crystal	space group	case	functional	remark	result
ordered W0.5Mo0.5Se2	P-6m2	neutral point defect Mo_i, simulation box of 24 atoms	HSE06 hybrid DFT	-	theoretical gap between filled and empty levels 0.000 eV
PbSnS2	C2/m	neutral S vacancy (site 4 of 4), 48-atom cell	DFT (PBEsol)	-	theoretical gap between filled and empty levels 0.000 eV
stannite Cu2CdGeSe4	-	point defect Cl_Se, site fraction 1/16	BEEF-vdW	doubtful: the moment doesn't fit the electron count, so bands are partly filled on this k-mesh	theoretical gap between filled and empty levels 0.000 eV
Ca2MgO3	P-3m1	point defect P_O (next to 3 Ca and 3 Mg), site fraction 1/12	DD-r2SCANH	-	theoretical gap between filled and empty levels 2.526 eV; net spin moment of the cell 1 μB; largest spin moment on one atom 0.341 μB